* Nb3Co8Pt (P3m1): MGGAC net moment 1.19 μB per atom
* RbCuScF6 (P312): rev-vdW-DF2 net moment 0.11 μB per atom
* FeGe6Se3Te4 (R3m): rev-vdW-DF2 net moment 0.27 μB per atom
* VAg8 (I4/mmm), spins antiparallel between neighbouring (001) planes: r²SCAN net moment 0.00 μB per atom
* RhMnNi2Se8 (C2/m), under an applied pressure of 1 GPa: vdW-DF2 (remark: not the ground state) net moment 0.21 μB per atom
* WCo7 (Fm-3m), (001)-plane biaxial strain: +1%: LDA net moment 0.84 μB per atom
* Ca2FeTaO6 (P4/mmm): mBEEF (remark: doubtful: the k-mesh, or the interpolation on it, may be too coarse) net moment 0.47 μB per atom
* ordered Fe5Al0.5Ga2.5 (Immm): PBEsol net moment 1.23 μB per atom
* Zr2VS4Te2 (Cm), +4.5% shear strain between [010] and [001]: HSE06+D3(BJ) net moment 0.20 μB per atom
* CsCoBr3 (Pm-3m): SCAN (remark: not the ground state) net moment 0.49 μB per atom
* Fe5Pt6Co (Cmmm): WC net moment 1.58 μB per atom
* Mn2CuC (R-3m), in the Mn2ZnC lattice: optB86b-vdW net moment 1.22 μB per atom
* CrRh2Sn (Fm-3m): optB86b-vdW net moment 0.96 μB per atom
* ordered NiS0.5Se0.5 (P-4m2), in the Pt2SSe lattice: HSE06 (remark: doubtful) net moment 0.00 μB per atom
* CoCu4Al2 (I4mm): optB86b-vdW net moment 0.21 μB per atom
* vanadium(III) bromide (C2/m), spins antiparallel between neighbouring (001) planes: r²SCAN net moment 0.00 μB per atom
* DyFe3B2 (P6/mmm), +2.25% shear strain between [11-20] and [0001]: r²SCAN (remark: doubtful: a reported test of magnetic order or of stability may not show what is said of it) net moment 1.52 μB per atom
* CdMnSSe (Pmm2): LDA net moment 1.24 μB per atom
* NiAg2Cu4 (R3m): LDA net moment 0.00 μB per atom
* CCoTS (Fmm2): LDA net moment 0.00 μB per atom
* Fe2WCSn (P4/mmm): LAK net moment 0.81 μB per atom
* Na2MnSiSe4 (P-4): r²SCAN (remark: doubtful: it relaxed to a cell whose proportions differ from the given one's by over 8%) net moment 0.00 μB per atom
* Ta2MnS2Se4 (P3m1): PBEsol net moment 0.30 μB per atom
* MnIr3Al2 (P-3m1), at 20 GPa: HSE06 net moment 0.72 μB per atom
* Dy2CuGa (P4/mmm), uniaxially strained by -0.75% along [001]: PBEsol (remark: not the ground state) net moment 2.35 μB per atom
* TmMg3 (Pm-3m): HSE06 (remark: doubtful: the run may have ended in a false, metastable or unconverged electronic or spin state) net moment 0.42 μB per atom
* LuNi5 (P6/mmm): PBEsol net moment 0.24 μB per atom
* manganese monoxide (R-3m): PBEsol net moment 0.00 μB per atom
* ZrMnGaC (P-6m2), in the TiMnGaC lattice: PBEsol net moment 0.23 μB per atom
* Co2Pt2PdNi (P4mm), (001)-plane biaxial strain: -1.5%: LDA net moment 0.87 μB per atom
* TiNiCo6 (I4/mmm): WC net moment 1.04 μB per atom
* Hf2CrRh (P4/mmm): LDA net moment 0.00 μB per atom